DFT results

Within r2SCAN+SOC, BaPdBi2 [Cmcm] (on the lattice of BaPdSb2) is found to have a density of states N(E) averaged over approximately E_F ± 0.2 eV of 0.295 states/eV per atom.

Ta5Mo [Cmmm] (at 16 GPa) was studied in DFT-PBEsol, where its cell volume per atom equals 16.2 Å³ per atom.

α-CF4 [C2/c] (at 2 GPa) was studied in HSE06+D3, where its ρ equals 2.576 g/cc, its mean nearest-neighbor separation equals 1.324 angstrom, its shortest C–X distance (X in the first shell) equals 1.323 angstrom and its longest C bond length in the first coordination shell equals 1.324 angstrom.

V2ReS4Se2 [P3m1] (on the lattice of Ta2ReS4Se2) was studied in optB88-vdW, where its density of states N(E) averaged over approximately E_F ± 0.2 eV equals 0.734 states/eV per atom, its spin polarization ratio near the Fermi energy equals -36.31 % and its largest local magnetic moment (spin contribution) equals 0.858 μ_B.